Calculated properties

Compound	Case	Method	Shortest W-Mo distance from the solute [Å]	Bader charge of the W solute [e]	Voronoi volume of the W solute [Å³]
Mo(W) Σ3 (112)/[1-10] symmetric tilt grain boundary, bcc Mo host with W at the boundary	optimal segregation site, A = 0.73 nm² per solute atom	r2SCAN	2.73	-0.17	16.2